Calculated properties

1. YTi(PO4)2 (C2): r2SCAN+U main component V_zz of the EFG tensor at Y -8.60 ×10²¹ V/m², Y-site field-gradient asymmetry parameter 0.49, main component V_zz of the EFG tensor at Ti -4.02 ×10²¹ V/m², Ti-site field-gradient asymmetry parameter 0.66, magnitude of C_Q(Ti) 24.0 MHz, max. NQR freq. (Ti) 4.91 MHz
2. K2B2Se7 (C2/c, no. 15): r2SCAN+rVV10 main component V_zz of the EFG tensor at K 0.62 ×10²¹ V/m², K-site field-gradient asymmetry parameter 0.21, magnitude of C_Q(K) 0.909 MHz, max. NQR freq. (K) 0.458 MHz, main component V_zz of the EFG tensor at B 0.23 ×10²¹ V/m², B-site field-gradient asymmetry parameter 0.81
3. Y2SnP (R-3m, no. 166): r2SCAN+rVV10 main component V_zz of the EFG tensor at Y -0.42 ×10²¹ V/m², Y-site field-gradient asymmetry parameter 0.00, main component V_zz of the EFG tensor at Sn -29.9 ×10²¹ V/m², Sn-site field-gradient asymmetry parameter 0.00, main component V_zz of the EFG tensor at P -0.02 ×10²¹ V/m²
4. Bi2MnRhO8 (Cmmm): r²SCAN main component V_zz of the EFG tensor at Bi 8.86 ×10²¹ V/m², Bi-site field-gradient asymmetry parameter 0.15, magnitude of C_Q(Bi) 90.4 MHz, max. NQR freq. (Bi) 15.0 MHz, main component V_zz of the EFG tensor at Mn 3.66 ×10²¹ V/m², Mn-site field-gradient asymmetry parameter 0.61
5. Na4MnCl6F (I-4m2, no. 119): r2SCAN+U+rVV10 main component V_zz of the EFG tensor at Na 1.35 ×10²¹ V/m², Na-site field-gradient asymmetry parameter 0.55, magnitude of C_Q(Na) 3.38 MHz, max. NQR freq. (Na) 1.78 MHz, main component V_zz of the EFG tensor at Mn 6.07 ×10²¹ V/m², Mn-site field-gradient asymmetry parameter 0.00
6. Ni12ZnAs3 (P4/mmm, no. 123): r²SCAN main component V_zz of the EFG tensor at Zn 0.60 ×10²¹ V/m², Zn-site field-gradient asymmetry parameter 0.00, magnitude of C_Q(Zn) 1.76 MHz, max. NQR freq. (Zn) 0.527 MHz
7. thallium pyrovanadate (P-3m1, no. 164): r²SCAN main component V_zz of the EFG tensor at V 4.01 ×10²¹ V/m², V-site field-gradient asymmetry parameter 0.00, magnitude of C_Q(V) 5.04 MHz, max. NQR freq. (V) 1.08 MHz
8. K3Mn2Cl7 (I4/mmm, no. 139): r2SCAN+U+rVV10 main component V_zz of the EFG tensor at Mn -1.02 ×10²¹ V/m², Mn-site field-gradient asymmetry parameter 0.00, magnitude of C_Q(Mn) 8.16 MHz, max. NQR freq. (Mn) 2.45 MHz
9. Mg6Si2N (Fm-3m, no. 225): r²SCAN main component V_zz of the EFG tensor at Mg -2.24 ×10²¹ V/m², Mg-site field-gradient asymmetry parameter 0.00, magnitude of C_Q(Mg) 10.8 MHz, max. NQR freq. (Mg) 3.23 MHz, main component V_zz of the EFG tensor at Si 0.00 ×10²¹ V/m², main component V_zz of the EFG tensor at N 0.00 ×10²¹ V/m²
10. SrLaSe2 (R-3m): r2SCAN+rVV10 main component V_zz of the EFG tensor at Sr -0.51 ×10²¹ V/m², Sr-site field-gradient asymmetry parameter 0.00, magnitude of C_Q(Sr) 3.78 MHz, max. NQR freq. (Sr) 0.629 MHz, main component V_zz of the EFG tensor at La -0.28 ×10²¹ V/m², La-site field-gradient asymmetry parameter 0.00
11. La4Sb2N2S (C2/m, no. 12): r2SCAN+rVV10 main component V_zz of the EFG tensor at Sb 47.1 ×10²¹ V/m², Sb-site field-gradient asymmetry parameter 0.06, magnitude of C_Q(Sb) 618 MHz, max. NQR freq. (Sb) 185 MHz, main component V_zz of the EFG tensor at N -1.27 ×10²¹ V/m², N-site field-gradient asymmetry parameter 0.83
12. YVRh2Bi2 (Pmn2_1, no. 31): r²SCAN main component V_zz of the EFG tensor at Y 1.53 ×10²¹ V/m², Y-site field-gradient asymmetry parameter 0.98, main component V_zz of the EFG tensor at V -1.16 ×10²¹ V/m², V-site field-gradient asymmetry parameter 0.70, magnitude of C_Q(V) 1.45 MHz, max. NQR freq. (V) 0.295 MHz
13. Y5Sc4Pt4 (I4/m, no. 87): r²SCAN main component V_zz of the EFG tensor at Sc 4.07 ×10²¹ V/m², Sc-site field-gradient asymmetry parameter 0.10, magnitude of C_Q(Sc) 21.6 MHz, max. NQR freq. (Sc) 4.63 MHz
14. AcBeH5 (R-3c, no. 167): r²SCAN main component V_zz of the EFG tensor at Ac -0.95 ×10²¹ V/m², Ac-site field-gradient asymmetry parameter 0.00, main component V_zz of the EFG tensor at Be 0.42 ×10²¹ V/m², Be-site field-gradient asymmetry parameter 0.00, magnitude of C_Q(Be) 0.533 MHz, max. NQR freq. (Be) 0.267 MHz
15. YSc2Ni4Si4 (Immm, no. 71): r²SCAN main component V_zz of the EFG tensor at Ni -2.64 ×10²¹ V/m², Ni-site field-gradient asymmetry parameter 0.67, magnitude of C_Q(Ni) 10.3 MHz, max. NQR freq. (Ni) 5.54 MHz
16. LaRh4In6 (I-42m, no. 121): r²SCAN main component V_zz of the EFG tensor at La 10.6 ×10²¹ V/m², La-site field-gradient asymmetry parameter 0.00, magnitude of C_Q(La) 52.8 MHz, max. NQR freq. (La) 11.3 MHz, main component V_zz of the EFG tensor at Rh 7.14 ×10²¹ V/m², Rh-site field-gradient asymmetry parameter 0.06